Calculated properties

Calculations on wurtzite CdSe, 180° domain wall, (10-10) wall plane (zigzag inversion domain boundary of IDB* type, (0001) biaxial strain of -3%) with LDA on r2SCAN+rVV10 geometries (remark: not checked against measurements; the cell's two walls may interact; the functionals may have ended in unlike forms of the wall) yield a domain wall energy of 138.5 mJ/m².
Calculations on the 180° domain wall on (11-20) in wurtzite Al0.667Mg0.167Zr0.167N (the armchair inversion boundary, one random arrangement of 240 sites) with r2SCAN+rVV10 (remark: not checked against measurements) yield a domain wall energy of 237 mJ/m² and an average domain wall migration barrier per unit area for a one-step advance of a flat wall of 154 mJ/m².
Calculations on the 180-degree domain wall lying in (010) in ferroelectric Pca21 HfO₂ (with the tetragonal pattern reversed and the polar layers in register, which is locally Pbca) with HSE06 on r2SCAN+rVV10 geometries (remark: not checked against measurements) yield a domain wall energy of -20.8 mJ/m².